First-principles data

When NiSi on top of BeTe(001) is calculated with r²SCAN with HSE06 band edges (remark: this method failed a lab check: a barrier's change between two contacts on one III–V crystal; this method failed a lab check: a barrier's change between two nitrides or other such compounds on Si or Ge), the electron Schottky barrier is 1.88 eV and the hole Schottky barrier is 0.528 eV. When the In(101)/ZrSiO4(100) contact is calculated with r²SCAN+rVV10 with HSE06 band edges (remark: this method failed a lab check: a barrier's change between two metals on one substrate), the electron Schottky barrier is 1.61 eV and the hole Schottky barrier is 4.88 eV. We ran r2SCAN on Ni9Ge2Si (P4/mmm) and found that its density is 8.98 g/cm^3, its energy above the convex hull of competing phases is 0 meV/atom, its cohesive energy is 4.83 eV per atom and its D(E_F) is 0.49 per eV per atom. When Mg(0001) on top of NbP(103) is calculated with r²SCAN+rVV10, the interfacial work of separation is 1.72 J/m^2, the shortest distance across the interface is 2.45 Å and the contact potential difference V_CPD is -1.15 eV.